bare zinc-blende ZnS(110), Cl atom (bonded to 3 Zn of the surface) of reacted SiCl4 (split into Cl3Si (on S and Zn) and Cl (on Zn)), adsorbed at an areal density of 0.82/nm² / r2SCAN+rVV10 (remark: other products may be lower) / shortest Cl(adsorbate)–Zn(surface) bond length 2.39 Å / maximum Cl–Zn bond distance to the substrate 2.54 Å / height h above the top non-H atom of the adsorbate-free slab -0.3 Å